Compound, System, Method, Remark, 0 K thermochemical threshold energy [eV]
the gas-phase dissociative ionization e⁻ + CoCp(C2Me2)(CO) → CoCp(CO) + MeC≡CMe⁺ + 2 e⁻, C2Me2: 2-butyne, PBE0-D3(BJ)//ωB97X-D3(BJ), not checked against measurements; the double hybrid and the other functionals disagree, 9.91